Simulation summary

ordered Sn$_{0.125}$Ge$_{0.25}$Si$_{0.625}$ [No. 156] was studied in DFT (PBEsol), where its volume equals 22.2 Å3/atom.

AlB$_{2}$N$_{3}$ [No. 36] was studied in PBE+D3(BJ) (remark: doubtful: it includes the strain energy of another functional's geometry), where its formation enthalpy equals -1.12 eV atom⁻¹.

CoZn [P-6m2] (+2.25% biaxial strain in the (0001) plane) was studied in DFT (PBEsol) (remark: without LO-TO splitting), where its highest Γ-point phonon frequency equals 286 cm⁻¹.

Experimentally, K2PtCl6 (Fm-3m) has a formation enthalpy of -299.5 kcal/mol, or -1.443 eV/atom (298 K). Within DFT (PBE), antifluorite dipotassium hexachloroplatinate is found to have a formation enthalpy of -1.27 eV atom⁻¹.